Simulation summary

Crystal; Space group; System; Functional; Remark; Result
tetragonal CHN; I4mm; -; DFT-LDA; doubtful: it relaxed to a cell whose proportions differ from the given one's by over 8%; lowest optical phonon at the zone centre (negative if imaginary) 271.4 cm⁻¹
CrO2; R3m; -; vdW-DF-cx; -; "shear modulus (Hill average) 63.54 GPa; Young's modulus (Hill average) 159.0 GPa; elastic constant C11 507.0 GPa; elastic constant C12 171.3 GPa; elastic constant C13 13.76 GPa"
tetragonal Zr₂OF₅; I4/mmm, No. 139; -; DFT (PBEsol); -; formation energy -3.51 eV per atom
ScAg2O4; I41/a; -2% biaxial strain in the (001) plane; r2SCAN meta-GGA; -; "energy relative to the unstrained cell 8.726 meV/atom; mean in-plane stress, positive in tension -5.868 GPa"
cubic Mn₈N; Fm-3m, No. 225; -; HSE06 hybrid DFT; doubtful; theoretical band gap 0.00 eV
orthorhombic ScZr₇; Immm, No. 71; -; DFT (PBEsol); -; volume 22.5 Å³ per atom
Co5Si; Cmmm; no spin; MGGAC; -; density of states within about 0.4 eV of the Fermi level 1.322 states/eV per atom
orthorhombic Sb₂TeO₆; Cmce, No. 64; -; DFT (PBEsol); -; "onset of strong absorption (10 per μm) 2.224 eV; reflectance at 589 nm 24.04 %; refractive index at 589 nm 2.879; extinction coefficient at 589 nm 0.336; refractive index at 193 nm 2.354; extinction coefficient at 193 nm 1.432"